Calculated properties

r2SCAN+rVV10 run on P4₂/mnm TiO₂(100)/Fm3̄m CaTe(100) finished: interface separation energy = 0.802 J/m^2, shortest interatomic distance across the interface = 2.29 angstrom, interface dipole = 0.701 eV
HSE06 + spin-orbit coupling run on In₀.₈₇₅Ga₀.₁₂₅As/In₀.₇₅Al₀.₂₅As heterojunction, strained to InP (001) finished: CBO (second layer − the first layer) = 0.340 eV, VBO (first layer − the second layer) = 0.169 eV, calculated bandgap of the first layer = 0.369 eV, calculated bandgap of the second layer = 0.878 eV
r2SCAN run on Hf₂TcIn (P4/mmm) finished: G-modulus = 73 GPa, E = 187 GPa
r2SCAN+rVV10 run on Pm3̄m PdCu₃(100)/R3̄m MgCN₂(011̄2) finished: shortest interatomic distance across the interface = 2.09 angstrom, interface dipole = 1.07 eV
r2SCAN+rVV10 run on Fm3̄m TiN(100)/Fm3̄m Cs₂ZrCl₆(100) finished: shortest interatomic distance across the interface = 3.12 angstrom, interface dipole = 0.473 eV
r2SCAN+rVV10 with HSE06 band edges run on Pnma TiSi(001) on F-43m CdSe(110) (remark: this method failed a lab check: a barrier's change between two metals on one substrate) finished: n-type Schottky barrier height = -0.207 eV, p-type Schottky barrier height = 1.60 eV
r2SCAN+rVV10 run on Fm3̄m TaN(100)/I4₁/amd Sn(110) finished: interface separation energy = 1.48 J/m^2, shortest interatomic distance across the interface = 2.92 angstrom, ΔΦ (film relative to the substrate) = -1.49 eV
r2SCAN run on amorphous Al0.5Mg0.5O0.76N0.33 on GaN (remark: a learned potential made the glass) finished: insulator density = 2.89 g/cm³, insulator ε∞ = 3.24
r2SCAN+rVV10 run on P6₃/mmc Mg(101̄0)/Pn3̄m Cu₂O(111) (remark: this method failed a lab check: work of separation) finished: interface separation energy = 1.87 J/m^2
r2SCAN+rVV10 with HSE06 band edges run on Fm3̄m RbF(100)/Fm3̄m TbN(100) heterojunction (remark: 4f levels left out) finished: VBO (film − the substrate) = -5.59 eV, CBO (film − the substrate) = 1.42 eV
r2SCAN+rVV10 run on P63/mmc C(0001) on I4/mmm Ba2PbO4(001) finished: shortest interatomic distance across the interface = 3.06 angstrom, interface dipole = 0.414 eV
r2SCAN+rVV10 with HSE06 band edges run on Fm3̄m Mg₂Ge(111)/P6₃/mmc WSe₂(0001) heterojunction finished: VBO (film − the substrate) = 1.14 eV, CBO (film − the substrate) = 0.143 eV
r2SCAN+rVV10 run on Fm-3m Ag(110) on Cmcm CaPtO3(110) finished: shortest interatomic distance across the interface = 2.26 angstrom, interface dipole = -1.76 eV
r2SCAN+rVV10 with HSE06 band edges run on Fd3̄m ZnRh₂O₄(111)/Pmn2₁ Cu₂HgSiS₄(110) heterojunction finished: VBO (film − the substrate) = -0.286 eV, CBO (film − the substrate) = 1.01 eV
r2SCAN+rVV10 run on P3̄m1 BaMg₂As₂(0001)/P3̄m1 La₂O₂S(0001), coincidence cell 3 finished: interface separation energy = 0.922 J/m^2, shortest interatomic distance across the interface = 2.02 angstrom, interface dipole = 0.953 eV
r2SCAN+rVV10 with HSE06 band edges run on P42/nmc HfO2(101) on Fm-3m ZrO2(111) finished: VBO (film − the substrate) = -0.322 eV, CBO (film − the substrate) = 0.987 eV
r2SCAN run on Ruddlesden-Popper Ba₂ZrO₄ finished: ΔEf = -3.38 eV per atom
r2SCAN+rVV10 with HSE06 band edges run on vertical CH/ZrS₂ heterostructure of monolayers (remark: unreliable, as it has next to no gap) finished: CBO (top layer − the bottom layer) = 3.43 eV
r2SCAN+rVV10 with HSE06 band edges run on P-421m BaTe3(100) on P-3m1 ThCu2P2(0001) finished: VBO (film − the substrate) = -0.939 eV, CBO (film − the substrate) = 0.0942 eV
r2SCAN+rVV10 run on P4₂/mnm CrO₂(100)/P3̄m1 Hf₂N₂S(011̄1) finished: shortest interatomic distance across the interface = 1.68 angstrom, interface dipole = 0.996 eV
r2SCAN+rVV10 run on Pm-3m BaMoO3(111) on P63/mmc MoTe2(0001) (remark: this method failed a lab check: work of separation) finished: interface separation energy = 1.60 J/m^2
r2SCAN+rVV10 with HSE06 band edges run on P-3m1 MgAl2C2(0001) on P-3m1 HfS2(0001) finished: VBO (film − the substrate) = 1.63 eV, CBO (film − the substrate) = 2.31 eV
r2SCAN+rVV10 run on I4/mmm Y₂BiO₂(001)/Cm InGa₃N₄(010) [wurtzite (11-20)] finished: shortest interatomic distance across the interface = 2.31 angstrom, interface dipole = -0.476 eV
r2SCAN+rVV10 run on Cmcm ScSi(001) on P41212 TeO2(100) (remark: this method failed a lab check: work of separation) finished: interface separation energy = 2.32 J/m^2
r2SCAN+rVV10 run on P63/mmc MnTe(10-10) on P-4m2 CdZnTe2(001) [zincblende (100)] finished: interface separation energy = 0.230 J/m^2, shortest interatomic distance across the interface = 2.99 angstrom, interface dipole = -0.687 eV
r2SCAN+rVV10 with HSE06 band edges run on Pnma SrRuO₃(010) on top of Pnma CaSnO₃(010) (remark: this method failed a lab check: a barrier's change between two metals on one substrate) finished: n-type Schottky barrier height = 1.40 eV, p-type Schottky barrier height = 2.81 eV
r2SCAN+rVV10 run on P6̄m2 MoP(101̄1)/P4mm PbTiO₃(100) (remark: this method failed a lab check: work of separation) finished: interface separation energy = 1.80 J/m^2
r2SCAN+rVV10 with HSE06 band edges run on R3m GeTe(11-20) on I41/amd HfSiO4(100) finished: VBO (film − the substrate) = 4.56 eV, CBO (film − the substrate) = -2.03 eV
a dielectric-dependent hybrid + spin-orbit coupling run on β-AlGaO₃/β-Al₀.₇₅In₀.₂₅GaO₃ heterojunction, strained to β-Ga₂O₃ (001) (remark: this method failed a lab check: barrier for holes) finished: VBO (first layer − the second layer) = -0.0637 eV
r2SCAN+rVV10 run on F4̄3m AlSb(110)/Pnma BaCeO₃(001) finished: interface separation energy = 1.76 J/m^2, shortest interatomic distance across the interface = 1.76 angstrom, interface dipole = 1.98 eV
HSE06 + spin-orbit coupling run on Si₀.₁₂₅Ge₀.₈₇₅/Si₀.₅₉₃₇₅Ge₀.₄₀₆₂₅ heterojunction, strained to Si₀.₂₅Ge₀.₇₅ (001) finished: CBO (second layer − the first layer) = -0.415 eV, VBO (first layer − the second layer) = 0.331 eV, calculated bandgap of the first layer = 0.856 eV, calculated bandgap of the second layer = 0.772 eV
r2SCAN+rVV10 run on Cr(110)–Al₂O₃(100) (β-gallia structure) interface finished: film–substrate separation = 2.45 angstrom